{"formula": "KH4C2PO6", "sg": "P21, #4", "xc": "r2SCAN", "rms displacement at 298 K (O, a) [Å]": 0.163, "rms displacement at 298 K (O, b) [Å]": 0.146, "rms displacement at 298 K (O, c) [Å]": 0.148}
{"formula": "Zn3Se2S", "sg": "Cc, #9", "xc": "r2SCAN", "rms displacement at 298 K (Zn, a) [Å]": 0.108, "rms displacement at 298 K (Zn, b) [Å]": 0.107, "rms displacement at 298 K (Zn, c) [Å]": 0.108, "rms displacement at 298 K (Se, a) [Å]": 0.093, "rms displacement at 298 K (Se, b) [Å]": 0.092, "rms displacement at 298 K (Se, c) [Å]": 0.093}
{"formula": "Tl3AsSe3", "sg": "R3m", "xc": "r2SCAN+rVV10", "rms displacement at 298 K (Tl, c) [Å]": 0.234, "rms displacement at 298 K (Tl, perpendicular to c) [Å]": 0.174, "rms displacement at 298 K (As, c) [Å]": 0.129, "rms displacement at 298 K (As, perpendicular to c) [Å]": 0.148, "rms displacement at 298 K (Se, c) [Å]": 0.221, "rms displacement at 298 K (Se, perpendicular to c) [Å]": 0.145}
{"formula": "Y3O8Se2Cl", "sg": "Pnma, #62", "xc": "r2SCAN", "rms displacement at 298 K (Cl, a) [Å]": 0.110, "rms displacement at 298 K (Cl, b) [Å]": 0.106, "rms displacement at 298 K (Cl, c) [Å]": 0.105, "rms displacement at 298 K (O, a) [Å]": 0.105, "rms displacement at 298 K (O, b) [Å]": 0.106, "rms displacement at 298 K (O, c) [Å]": 0.103}